rev-vdW-DF2 gives Nb_4 cluster on the clean GaN(10$\bar{1}$0) surface (lowest form found, unreacted with the surface) (remark: the same calculation in r2SCAN+rVV10 missed its lab check; rests on an intact structure that is metastable against reacting with the surface; the flat form isn't level) an energy to split into adsorbed clusters of 2 and 2 atoms of 1.59 eV.